crystal & system & method & remark & result \\
\hline
amorphous In-Ga mixed oxide with a molar In-to-Ga ratio of 2:1 & In atom (bonded to 5 O; 3.78 Å from the defect) at an O vacancy (charge 0; the missing O was bonded to 2 In and 1 Ga; nearest metals In at 1.7 Å, In at 1.9 Å, Ga at 2.0 Å, In at 3.6 Å and In at 3.8 Å) & HSE06 on r2SCAN geometries & such values missed their lab check, which had only other elements; a learned potential made the glass & quadrupole coupling C_Q of ¹¹⁵In 296 MHz \\
a-InGaZnO (In:Ga:Zn = 3:1:2) & In atom (bonded to 5 O; 3.59 Å from the defect) at an O vacancy with one H 2.1 Å away (charge -1; as H on metal; the missing O was bonded to 3 In; the metals nearest to the vacant site are In at 1.8 Å, In at 2.1 Å, In at 2.5 Å, In at 3.7 Å and In at 3.7 Å) & HSE06 on r2SCAN geometries & such values missed their lab check, which had only other elements; a learned potential made the glass; the structure isn't a minimum in HSE06; it may ionize in a larger cell; metals trap two of the electrons, and in HSE06 such forms are almost never as stable as charge +1; the sign means little, as η is near 1 & quadrupole coupling C_Q of ¹¹⁵In 193 MHz \\
amorphous In-Ga mixed oxide with a molar In-to-Ga ratio of 3:1 & In atom (bonded to 5 O at 2.06 to 2.32 Å), defect-free, quenched sample 6 & r2SCAN & such values missed their lab check, which had only other elements; a learned potential made the glass & quadrupole coupling C_Q of ¹¹⁵In 133 MHz; field-gradient asymmetry η 0.15 \\
a-InGaZnO (In:Ga:Zn = 4:1:1) & In atom (bonded to 5 O; to 6 O without the defect; 2.16 Å from the defect) at an O vacancy holding one H (charge -1; as H on metal; the missing O was bonded to 2 In, 1 Ga and 1 Zn; nearest metals Zn at 2.0 Å, In at 2.2 Å, In at 2.3 Å, Ga at 2.5 Å and Ga at 3.3 Å) & LAK on r2SCAN geometries & such values missed their lab check, which had only other elements; a learned potential made the glass; it may ionize in a larger cell; metals trap two of the electrons, and in HSE06 such forms are almost never as stable as charge +1 & quadrupole coupling C_Q of ¹¹⁵In -106 MHz \\
a-InGaZnO (In:Ga:Zn = 1:1:2) & In atom (bonded to 6 O; 2.71 Å from the defect) at interstitial H (charge -1; as a hydroxyl; nearest metals Zn at 2.4 Å, In at 2.6 Å, In at 2.7 Å, Ga at 2.9 Å and Zn at 2.9 Å) & r2SCAN & such values missed their lab check, which had only other elements; a learned potential made the glass; it may ionize in a larger cell; metals trap two of the electrons, and in HSE06 such forms are almost never as stable as charge +1; includes a lasting rearrangement of the glass; the sign means little, as η is near 1 & quadrupole coupling C_Q of ¹¹⁵In -333 MHz; field-gradient asymmetry η 1 \\
amorphous In-Zn oxide (In:Zn = 2:1) & In atom (with a share of the trapped electrons; neighbours O at 2.12, 2.19, 2.19, 2.32 and 2.34 Å; nearest metal In at 2.87 Å; 2.07 Å from the defect) at an O vacancy holding one H (charge -1; as H on metal; the missing O was bonded to 3 In; nearest metals In at 1.8 Å, In at 2.1 Å, In at 2.7 Å, In at 3.5 Å and In at 3.6 Å) & LAK on r2SCAN geometries & such values missed their lab check, which had only other elements; a learned potential made the glass; it may ionize in a larger cell; metals trap two of the electrons, and in HSE06 such forms are almost never as stable as charge +1 & quadrupole coupling C_Q of ¹¹⁵In 170 MHz; field-gradient asymmetry η 0.78 \\
a-InGaZnO (In:Ga:Zn = 10:1:1) & In atom (bonded to 5 O; 3.96 Å from the defect) at an O vacancy holding one H (charge +1; as H on metal; the missing O was bonded to 2 In and 1 Ga; nearest metals Ga at 2.0 Å, In at 2.3 Å, In at 2.7 Å, Zn at 3.7 Å and Ga at 3.8 Å) & LAK on r2SCAN geometries & such values missed their lab check, which had only other elements; a learned potential made the glass; the sign means little, as η is near 1 & quadrupole coupling C_Q of ¹¹⁵In 196 MHz \\
a-InGaZnO (In:Ga:Zn = 3:2:1) & In atom (bonded to 6 O; 2.65 Å from the defect) at an O vacancy (charge +2; the missing O was bonded to 1 In, 1 Ga and 2 Zn; nearest metals Ga at 2.3 Å, Zn at 2.3 Å, Zn at 2.5 Å, In at 2.6 Å and Zn at 3.1 Å) & HSE06 on r2SCAN geometries & such values missed their lab check, which had only other elements; a learned potential made the glass & quadrupole coupling C_Q of ¹¹⁵In -220 MHz \\